[transition-state theory on HSE06-D3(BJ)//r2SCAN+rVV10] Si0.5Ge0.5(100)-(2×1), with one Cl on each dimer atom, etch step (*Si)GeCl3 + Cl(g) → *Si• + GeCl4(g) (Cl• breaking the last Ge-Si back bond, from the Ge side; once the site has reacted with 2 Cl2), at a site where one Ge atom starts bonded to Cl at 2.17, Cl at 2.18, Cl at 2.19, Si at 2.53 Å, 1.22 nm² cell (remark: this method missed its lab check on barriers; a lower path may exist; includes the strain of a crowded layer; one random arrangement of the alloy; semilocal DFT tends to lower or remove radicals' barriers): log10 of the rate constant (s⁻¹) from the adsorbed state at 25 °C = 2.8, log10 of the rate constant (s⁻¹) from the adsorbed state at 250 °C = 6.9, log10 of the rate constant (s⁻¹) from the adsorbed state at 600 °C = 9.1
[TASK on r2SCAN geometries] rutile GeO2 (P42/mnm) with Ti on 2.08% of the Ge sites (7.5×10²⁰ cm⁻³), periodic array of neutral dopants, at the undoped r2SCAN lattice, no spin-orbit coupling (remark: not checked against measurements): electron–dopant scattering potential (rms matrix element × cell volume) for states 0.62 Å⁻¹ apart and 1.07 eV from the band edge = 50 eV Å³
[RPBE//r2SCAN+rVV10] O-covered Au(111) at a coverage of 6.9 O atoms/nm², starting from the clean surface, reaction 1/2 O2(g) → O(surface), 0.87 nm² cell (remark: r2SCAN+rVV10 missed its lab check; a rebuilt layer, which a real surface needn't reach): cumulative average reaction energy up to this coverage, starting from zero = 0.25 eV, coverage-averaged reaction energy, 4.6 nm⁻² → this coverage = 0.01 eV
[r2SCAN+rVV10] amorphous SiO2 of ordinary density, built by bond switching, reaction Si-O + HCl → Si-Cl + H-O of one molecule with one Si-O bond, lowest found in a search over such bonds (remark: this method missed its lab check on reaction energies; the glass is a bond-switching model): energy of reaction from the separated gas molecule and glass, negative when energetically favored = -0.23 eV